formula, space group, functional, bulk modulus B_0 [GPa]
La5Se4S, I4/mmm, PET-OMAD-S (machine-learned potential), 80